DFT results

PBE predicts that Cu<sub>3</sub>TeS<sub>4</sub> (P-43m, No. 215) has a heat of formation of -0.10 eV per atom.

r2SCAN predicts that elpasolite K<sub>2</sub>NaYF<sub>6</sub> has a heat of formation of -3.56 eV per atom.